Mg2RhPd (P4/mmm) was studied in DFT-r2SCAN, where its mean Bader basin volume (Mg) equals 5.3 Å³, its mean Bader basin volume (Rh) equals 25.2 Å³ and its mean Bader basin volume (Pd) equals 24.8 Å³.

Within DFT-r2SCAN, Rh2IrInB (P4/mmm) is found to have a mean Bader basin volume (Rh) of 15.7 Å³, a mean Bader basin volume (Ir) of 18.1 Å³, a mean Bader basin volume (In) of 14.7 Å³ and a mean Bader basin volume (B) of 5.8 Å³.

(ClO2)RhF5 (P2_1/c) was studied in r2SCAN+rVV10, where its mean Bader basin volume (Rh) equals 10.5 Å³, its mean Bader basin volume (Cl) equals 9.9 Å³, its mean Bader basin volume (O) equals 14.9 Å³ and its mean Bader basin volume (F) equals 13.3 Å³.

Within DFT-r2SCAN, NiBiAs (Pmn2_1) is found to have a mean Bader basin volume (Ni) of 13.2 Å³, a mean Bader basin volume (Bi) of 25.1 Å³ and a mean Bader basin volume (As) of 21.3 Å³.

Within DFT-r2SCAN, Y2Ga2Al3 (C2/m) is found to have a mean Bader basin volume (Y) of 16.5 Å³, a mean Bader basin volume (Ga) of 25.1 Å³ and a mean Bader basin volume (Al) of 18.9 Å³.

Ti2FePdBi2 (I-42d) was studied in DFT-r2SCAN, where its mean Bader basin volume (Ti) equals 12.5 Å³, its mean Bader basin volume (Fe) equals 16.4 Å³, its mean Bader basin volume (Pd) equals 22.1 Å³ and its mean Bader basin volume (Bi) equals 28.1 Å³.

Within DFT-r2SCAN, V5MoMn4 (P4/mmm) is found to have a mean Bader basin volume (V) of 11.5 Å³, a mean Bader basin volume (Mo) of 17.7 Å³ and a mean Bader basin volume (Mn) of 14.9 Å³.

Within DFT-r2SCAN, CoPTe (Pmn2_1) is found to have a mean Bader basin volume (Co) of 11.2 Å³, a mean Bader basin volume (P) of 17.6 Å³ and a mean Bader basin volume (Te) of 22.4 Å³.

MgIrCl6 (C2) was studied in r2SCAN+rVV10, where its mean Bader basin volume (Mg) equals 5.4 Å³, its mean Bader basin volume (Ir) equals 14.0 Å³ and its mean Bader basin volume (Cl) equals 27.2 Å³.

Ga5Sn (Cmmm) was studied in DFT-r2SCAN, where its mean Bader basin volume (Ga) equals 18.8 Å³ and its mean Bader basin volume (Sn) equals 24.1 Å³.

PdGeSe (Pca2_1) was studied in DFT-r2SCAN, where its mean Bader basin volume (Pd) equals 17.9 Å³, its mean Bader basin volume (Ge) equals 16.4 Å³ and its mean Bader basin volume (Se) equals 21.9 Å³.

(NH4)2PO3F·H2O (P2_1/c) was studied in r2SCAN+rVV10, where its mean Bader basin volume (N) equals 16.8 Å³, its mean Bader basin volume (H) equals 2.4 Å³, its mean Bader basin volume (P) equals 3.0 Å³, its mean Bader basin volume (O) equals 18.5 Å³ and its mean Bader basin volume (F) equals 16.5 Å³.

CrFe14Al (P4/mmm) was studied in DFT-r2SCAN, where its mean Bader basin volume (Cr) equals 11.1 Å³, its mean Bader basin volume (Fe) equals 12.2 Å³ and its mean Bader basin volume (Al) equals 7.8 Å³.

Pb2OClF (Cmme) was studied in DFT-r2SCAN, where its mean Bader basin volume (Pb) equals 23.2 Å³, its mean Bader basin volume (O) equals 13.8 Å³, its mean Bader basin volume (Cl) equals 30.8 Å³ and its mean Bader basin volume (F) equals 14.2 Å³.

ScPtGa4 (Cmcm) was studied in DFT-r2SCAN, where its mean Bader basin volume (Sc) equals 12.2 Å³, its mean Bader basin volume (Pt) equals 23.1 Å³ and its mean Bader basin volume (Ga) equals 17.0 Å³.

Within DFT-r2SCAN, CaAu2ZnAl (I-4m2) is found to have a mean Bader basin volume (Ca) of 14.2 Å³, a mean Bader basin volume (Au) of 30.9 Å³, a mean Bader basin volume (Zn) of 15.1 Å³ and a mean Bader basin volume (Al) of 9.4 Å³.